Simulation summary

Crystal	Case	Theory	Result
third transition state in the aqueous cleavage of the Si-N bond of Si(NHSiH3)2(OH)-NHSiH3 (a cluster model of silicon nitride) by HF with H3O⁺	3 further explicit waters, etchant at 1 mol/L, its parts already together, associative path; at this point: Si-N breaks	B3LYP-D4/C-PCM	Si-N bond distance (bond to the leaving group) 2.648 Å; unsigned wavenumber of the imaginary mode 88 cm-1
the intermediate in the aqueous cleavage of the Si-N bond of Si(NH2)3-N(CH3)2 (a cluster model of SiCN) by HF2⁻	3 further explicit waters, etchant at 1 mol/L, associative path; at this point: adduct	B3LYP-D4/C-PCM	Si-N bond distance (bond to the leaving group) 2.073 Å; new Si–F bond length 1.732 Å; angle of the new bond relative to the bond to the leaving group 177 degrees
reactant complex of the gas-phase reaction Ti(N(CH3)2)4 + SiH(NH2)3 → TiH(N(CH3)2)3 + Si(NH2)3(N(CH3)2)	singlet; second reactant: a molecular model of a hydride on nitride; surface modeled: silicon nitride	ωB97X-D3(BJ)	separation of the silicon and nitrogen atoms between which the reaction forms a bond 1.82 Å; Si–N Mayer BO (bond made in the reaction) 0.83
the fourth intermediate in the aqueous cleavage of the Si-N bond of Si(NH2)2(OH)-NHSiH3 (a cluster model of silicon nitride) by water (helped by NH3)	3 further explicit waters, etchant at 1 mol/L, associative path; at this point: adduct	B3LYP-D4/C-PCM	Si-N bond distance (bond to the leaving group) 2.056 Å